Calculated properties

monoclinic Pd₃SeSTe₄ in Cm, No. 8, Bi(Te) (site 1 of 4), 1 of 12 replaced by LAK → density of states within about 0.4 eV of the Fermi energy 0.422 states/eV per atom
L12 Ni3Fe in Pm-3m, W substituting for Ni, 1 in 24 by WC → density of states within about 0.4 eV of the Fermi energy 0.936 states/eV per atom, spin polarisation of the electronic states near the Fermi level -52.99 %, net magnetic moment of the simulation cell (spin only) 34.57 μB, highest spin moment of any atom 2.817 μB
tetragonal TiRh₂Pd in P4/mmm, No. 123, neutral Ti(Pd), 32 atoms/cell by PBEsol → density of states within about 0.4 eV of the Fermi energy 0.770 states/eV per atom
triclinic Ta₂WCN₂ in P1, No. 1 by LDA → density of states within about 0.4 eV of the Fermi energy 0.161 states/eV per atom
cubic UPdAu₄ in F4̄3m, No. 216 by PBEsol → density of states within about 0.4 eV of the Fermi energy 2.643 states/eV per atom
Sr2NiGe in R3m, Zn substituting for Ge, 1 in 7 by HSE03 → density of states within about 0.4 eV of the Fermi energy 0.656 states/eV per atom
hexagonal BaNi₄Ga₆ in P6̄m2, No. 187, neutral Ba(Ga) (11-fold site), 33 atoms/cell by r2SCAN+rVV10 → density of states within about 0.4 eV of the Fermi energy 0.401 states/eV per atom
hexagonal HfCoGe in P6̄2c, No. 190, Ir(Co) (next to 6 Ge and 3 Hf), 1 of 12 replaced by PBEsol → density of states within about 0.4 eV of the Fermi energy 0.450 states/eV per atom
rhombohedral MnSe (manganese selenide) in R3̄m, No. 166, neutral Se(Mn) (7-fold site), 24 atoms/cell by PBEsol (remark: not the ground state; doubtful: the average over energy may be far from the value at the Fermi level itself, and can even change the other way) → density of states within about 0.4 eV of the Fermi energy 0.723 states/eV per atom
NiAgCu3 in Cm by HSE06 → density of states within about 0.4 eV of the Fermi energy 0.239 states/eV per atom, spin polarisation of the electronic states near the Fermi level -6.21 %, highest spin moment of any atom 1.116 μB
tetragonal LaMn₂BSi₂ in P4/mmm, No. 123, C(B), 1 of 4 replaced by r2SCAN (remark: doubtful: the cells may be in different spin or electronic states, so their differences needn't come from the stated change) → density of states within about 0.4 eV of the Fermi energy 0.474 states/eV per atom, spin polarisation of the electronic states near the Fermi level 12.06 %, net magnetic moment of the simulation cell (spin only) 7.85 μB, highest spin moment of any atom 1.238 μB
orthorhombic Sr₂Pt₃AgGe₄ in C222, No. 21 by WC → density of states within about 0.4 eV of the Fermi energy 0.465 states/eV per atom
trigonal TaSi₂ (tantalum disilicide) in P3₂12, No. 153, Sn(Ta), 1 of 9 replaced by LDA → density of states within about 0.4 eV of the Fermi energy 0.322 states/eV per atom
triclinic CaAu₁₀Cu₂ in P1̄, No. 2, neutral Nᵢ, 26 atoms/cell by HSE06 → density of states within about 0.4 eV of the Fermi energy 0.242 states/eV per atom
tetragonal SrNi₄SbAs₂ in P4/mmm, No. 123, neutral Ni(As), 32 atoms/cell by PBEsol → density of states within about 0.4 eV of the Fermi energy 0.777 states/eV per atom
VRuCoSi3 in R3m, neutral Ru vacancy, 24-atom cell by MS1 → density of states within about 0.4 eV of the Fermi energy 0.435 states/eV per atom
tetragonal MgAg₆Al in P4/mmm, No. 123, Cd(Al), 1 of 4 replaced by r2SCAN → density of states within about 0.4 eV of the Fermi energy 0.274 states/eV per atom
trigonal Mo₂V₂STe₇ in P3m1, No. 156 by LDA → density of states within about 0.4 eV of the Fermi energy 0.478 states/eV per atom, spin polarisation of the electronic states near the Fermi level -9.10 %, highest spin moment of any atom 0.796 μB
hexagonal Pt₂B in P6₃/mmc, No. 194 by AM05 → density of states within about 0.4 eV of the Fermi energy 0.508 states/eV per atom
FeSi-type PdAl, vanadium dopant on a palladium site, V doping level: 12.5% by optB88-vdW → density of states within about 0.4 eV of the Fermi energy 0.381 states/eV per atom, spin polarisation of the electronic states near the Fermi level 14.92 %, net magnetic moment of the simulation cell (spin only) 3.011 μB, highest spin moment of any atom 2.168 μB
tetragonal TiWMo₂Si₈ in P4/mmm, No. 123, Ag(Mo), 1 of 8 replaced by r2SCAN → density of states within about 0.4 eV of the Fermi energy 0.239 states/eV per atom
trigonal Ta₃Nb₄C₃N₄ in P3m1, No. 156, O(N) (site 2 of 4), O doping level: 8.33% by PBEsol → density of states within about 0.4 eV of the Fermi energy 0.423 states/eV per atom
orthorhombic MoP₂ (molybdenum diphosphide) in Cmc2₁, No. 36, In(Mo), In doping level: 8.33% by HISS → density of states within about 0.4 eV of the Fermi energy 0.128 states/eV per atom
hexagonal Zr₅Sn₃C in P6₃/mcm, No. 193, neutral Va(Zr) (17-fold site), 36 atoms/cell by HISS (remark: doubtful: the average over energy may be far from the value at the Fermi level itself, and can even change the other way) → density of states within about 0.4 eV of the Fermi energy 0.431 states/eV per atom